Simulation summary

Formula & Case & Theory & Remark & Isotropic C$\bar{1}$3 hyperfine parameter of the atom with the largest spin population, charge +1 [MHz] \\
\hline
N on C's site with added H near the interface of SiO2 on 4H-SiC(11-20) & 2.4 Å from interface 1, 4H-SiC side & HSE & one site in one model; this method missed its lab check & 56.0 \\